DFT results

When the reaction La-O + H2 → La-H + H-O of one molecule with one La-O bond in a-La2Si2O7 (at one 2.36 Å bond picked for a low transition state and for a low product, with the attacked La bonded to 7 O, and the leaving O to 3 La at angles of 109° and 110° to the bond, with the molecule beside it, before it reacts) is calculated with r²SCAN+rVV10 (remark: a learned potential made the glass), the d(La–O) between the attacked and leaving atoms is 2.39 Å, the internuclear distance r between the target lanthanum and the molecule's hydrogen atom that attacks it is 2.75 Å, the distance between the attacking H of the molecule and the transferred H is 0.76 Å and the distance between the leaving-group oxygen and the transferring hydrogen is 2.19 Å.